{"compound": "AuAg₃O₂", "space_group": "R3̄m, rhombohedral", "method": "r2SCAN+rVV10", "V/N [Å³ per atom]": 17}
{"compound": "BeCoW₂Si₂", "space_group": "Ama2, orthorhombic", "method": "r2SCAN", "total magnetic moment per atom [μB per atom]": 0.0}